{"compound": "Sr2IrRuFe2Si4", "space_group": "No. 21", "method": "PBEsol+DMFT", "largest persistent d-electron local moment in the paramagnet [μ_B]": 0.791, "highest instantaneous on-site magnetic moment of the d electrons [μ_B]": 1.867, "quasiparticle mass renormalisation": 1.663}